Computed values

Formula, Symmetry, Method, Remark, E_form [eV per atom]
Ba3LaC4, I4/mmm, r2SCAN, "doubtful: a missing or small moment may come from starting with too little spin, or none", 1.02
LaFeGe, I41md, r²SCAN+rVV10, not the ground state, -0.41
monoclinic Zn4Au4Ca2SrBa, "C2/m, no. 12", r2SCAN, -, -0.62
hexagonal AgPdSc, "P63/mmc, no. 194", HSE06, doubtful: it includes the strain energy of another functional's geometry, -0.67